First-principles data

r2SCAN predicts that substitutional Sb on the Si site in alpha-quartz SiO$_{2}$ (charge -1, atom: O with 1 Si at 1.59 Å and 1 Sb at 1.98 Å, 2.0 Å from the defect) has a QTAIM atomic charge of O in the ground state of -1.47 e and a change in O Bader charge relative to the perfect crystal of 0.15 e.